When ordered PbSnSe0.25Te1.75 (space group R3m, no. 160) is calculated with mTASK, the computed bandgap is 1.0 eV.
We ran DFT (LDA) on Sr4Ga3Si (space group Pmm2) (remark: doubtful: it includes the strain energy of another functional's geometry) and found that its formation enthalpy is -0.5 eV/atom.
When BaAg2AlSe4 (space group I222, no. 23) is calculated with PET-OMat-S (machine-learned potential), the lowest optical-branch frequency at the BZ center (negative for an imaginary mode) is 28.12 cm⁻¹.
We ran HSE06+D3(BJ) on C11H17NO3 (space group P1, no. 1) (uniaxial [001] strain of +1.5%) and found that its computed bandgap is 5.7 eV.
When PbMg2Cl6 (space group P-31m, no. 162) is calculated with DFT-r2SCAN (remark: doubtful), the mh* (harmonic average over directions) is 1.204 m_e.
When Sc2Se (space group P-3m1, no. 164) is calculated with r2SCAN+rVV10, the computed bandgap is 0.0 eV.
We ran DFT-PBEsol on CaZr4N5 (space group I4/m) and found that its formation enthalpy is -1.8 eV/atom.
When chalcopyrite copper gallium sulfide is calculated with PET-OMat-S (machine-learned potential), the bulk modulus B is 75 GPa. When it is measured, the bulk modulus is 94 GPa (chalcopyrite).
When YZnAl4 (space group F-43m, no. 216) is calculated with AM05, the DOS near EF (about ±0.2 eV) is 0.696 states/eV per atom.
When IrPtCo6Si4 (space group Pm) is calculated with DFT (LDA), the DOS near EF (about ±0.4 eV) is 0.906 states/eV per atom, the near-EF spin polarization is -9.62 % and the largest on-site spin moment is 0.426 μB.
When YTiAu6 (space group P1) is calculated with DFT-PBEsol, the DOS near EF (about ±0.4 eV) is 0.490 states/eV per atom.
When CrSb3Se6S2 (space group C2/m, no. 12) is calculated with vdW-DF2, the DOS near EF (about ±0.4 eV) is 0.322 states/eV per atom, the near-EF spin polarization is -2.03 % and the largest on-site spin moment is 2.670 μB.
When gamma-magnesium orthogermanate is calculated with TASK, the conduction-band effective mass is 0.41 m_e.
When W2CrS4Se2 (space group P3m1, no. 156) is calculated with DFT-r2SCAN, the conduction-band effective mass is 1.48 m_e.
When NdHI2 (space group R3m, no. 160) (in the unit cell of LaHI2) is calculated with LDA+U, the mh* (harmonic average over directions) is 1.470 m_e and the largest on-site spin moment is 2.913 μB.
When Ta2Ir3Co3 (space group Pm) is calculated with PET-OMat-S (machine-learned potential), the Hill-averaged shear modulus GH is 134.3 GPa, the polycrystalline Young's modulus (Hill) is 345.7 GPa, the νH is 0.287, the speed of sound (longitudinal, polycrystalline) is 5.156 km s⁻¹, the transverse acoustic velocity vT in polycrystalline form is 2.819 km s⁻¹ and the Debye temperature ΘD from the average sound velocity is 391.2 K.